Simulation summary

| crystal | space group | case | functional | remark | computed bandgap [eV] |
|---|---|---|---|---|---|
| manganese silver aluminum sulfide (Mn2Ag2AlS6) | C2/m, No. 12 | (110) surface plane, t_film = 9.7 Å | HSE06 hybrid DFT | doubtful | 0.6 |